Calculated properties

Q: What does PBEsol (partly with r2SCAN force constants) + T-matrix give for an Ir<sub>C</sub> center in 4H-SiC (4H polytype, quasi-cubic (k) C site, charge -1, Ir relaxed off the site) (remark: not checked against measurements; the defect's scattering is probably a little low; a charged defect's resonance can depend on the cell's size; from a small supercell, whose images affect the defect strongly)?
A: The lowest phonon scattering resonance frequency (sharp or broad) from phase-shift analysis is 3.3 THz.